Computed values

Q: What does r²SCAN give for Zn2Al2O5 (P-4m2)?
A: The magnetization M is 0.00 μB per atom.

Q: What does r²SCAN+DMFT at 600 K give for the barium molybdenum nitride Ba2MoN3 (Cmce, no. 64) (double counting: following, bands: r2scan, kelvin: 600)?
A: The magnetic-ion contribution to the states at the poorer edge of the DMFT gap (0 if there is no gap or a wide band sets it) is 0.00 %.